- Al5Co2 [P6_3/mmc, #194], point defect Au_Al (next to 6 Al and 6 Co), substitution level 1/20: r²SCAN lattice parameter a 7.645 Å, lattice parameter c 7.571 Å, mean distance between the dopant and its 12 nearest neighbours 2.610 Å, volume change per atom 1.547 %
- (110) Ag3PdLa4 surface [P4/mmm, #123], 10.6 Å slab: PBEsol (remark: doubtful) DOS within ~0.2 eV of EF 1.043 states/eV per atom
- TiCoGe [Cmc21]: PBEsol DOS within ~0.4 eV of EF 0.855 states/eV per atom
- Ba3SiO5 [I4/mcm, #140], point defect Se_O (next to 1 Si), substitution level 1/20: HSE06 lattice parameter a 7.545 Å, lattice parameter c 11.19 Å, average distance from the dopant site to its nearest neighbor 2.235 Å, volume change per atom 6.113 %